When TaIrSi [Pnma] is calculated with DFT-LDA, the density of states within about 0.4 eV of the Fermi level is 0.324 states/eV per atom.
We ran GFN1-xTB (tight binding) on luberoite (Pt$_{5}$Se$_{4}$) and found that its density of states within about 0.4 eV of the Fermi level is 0.433 states/eV per atom.
When trigonal Al$_{2}$In$_{4}$NSb$_{5}$ [P3m1] is calculated with DFT (PBEsol), the density of states within about 0.4 eV of the Fermi level is 0.140 states/eV per atom.
We ran DFT (r2SCAN) on Ruddlesden–Popper Co$_{2}$Sr$_{3}$O$_{5}$Cl$_{2}$ ([110] axis strained uniaxially by -0.75%) and found that its density of states within about 0.4 eV of the Fermi level is 0.423 states/eV per atom and its spin polarisation near the Fermi level is -58.57 %.
We ran DFT (PBEsol) on Nd2CoO4 [Fmmm] (remark: not the ground state; doubtful: the average over energy may be far from the value at the Fermi level itself, and can even change the other way) and found that its density of states within about 0.4 eV of the Fermi level is 1.763 states/eV per atom.
We ran DFT (r2SCAN) on Pt4GeSi3 [Pmc21] (-2% uniaxial strain along [010]) (remark: doubtful: the average over energy may be far from the value at the Fermi level itself, and can even change the other way) and found that its density of states within about 0.4 eV of the Fermi level is 0.232 states/eV per atom.
We ran rSCAN on hexagonal Co$_{2}$Mg [P6$_{3}$/mmc] (treated as non-magnetic) and found that its density of states within about 0.4 eV of the Fermi level is 1.252 states/eV per atom.
When monoclinic NiCo$_{4}$Si$_{10}$ [C2/m] (uniaxially strained by -3.6% along [010], zero transverse strain) is calculated with DFT (PBE), the density of states within about 0.4 eV of the Fermi level is 0.276 states/eV per atom, the energy relative to the unstrained cell is 15.59 meV/atom and the uniaxial stress, positive in tension is -11.00 GPa.
We ran DFT-LDA on CrPdOSe [Cm] (+3.38% shear strain between [010] and [100]) and found that its density of states within about 0.4 eV of the Fermi level is 0.640 states/eV per atom, its largest spin moment on one atom is 1.946 μB, its energy relative to the unstrained cell is 1.926 meV/atom and its shear stress is 1.342 GPa.
When trigonal IrRu$_{6}$ [P$\bar{3}$m1] (pressurized to 6 GPa) is calculated with DFT (PBEsol), the density of states within about 0.4 eV of the Fermi level is 0.800 states/eV per atom.
We ran DFT (PBE) on hexagonal SnTa$_{3}$O$_{6}$ [P6$_{3}$/mcm] (remark: doubtful) and found that its density of states within about 0.4 eV of the Fermi level is 0.231 states/eV per atom.
When orthorhombic Al$_{8}$RhNiIr$_{2}$ [C222] is calculated with DFT (PBEsol), the density of states within about 0.4 eV of the Fermi level is 0.427 states/eV per atom.
When Rh5PtB6 [R32] (-0.5% biaxial strain in the (0001) plane) is calculated with DFT (PBE) (remark: doubtful), the density of states within about 0.4 eV of the Fermi level is 0.238 states/eV per atom.
When Ta3Si3C5 [Cm] (+3% biaxial strain in the (001) plane, other dimensions held) is calculated with DFT (PBEsol), the density of states within about 0.4 eV of the Fermi level is 0.222 states/eV per atom, the energy relative to the unstrained cell is 34.43 meV/atom and the mean in-plane stress, positive in tension is 16.22 GPa.
We ran DFT (PBEsol) on rhombohedral Ag$_{2}$Ba$_{3}$ [R$\bar{3}$] ([11$\bar{2}$0] axis strained uniaxially by -2%) and found that its density of states within about 0.4 eV of the Fermi level is 0.910 states/eV per atom, its energy relative to the unstrained cell is 1.064 meV/atom and its uniaxial stress, positive in tension is -0.403 GPa.
When orthorhombic MoW$_{2}$NbS$_{8}$ [Pmm2] is calculated with GFN1-xTB (tight binding), the density of states within about 0.4 eV of the Fermi level is 0.296 states/eV per atom, the shear modulus (Hill average) is 27.27 GPa and the Young's modulus (Hill average) is 70.47 GPa.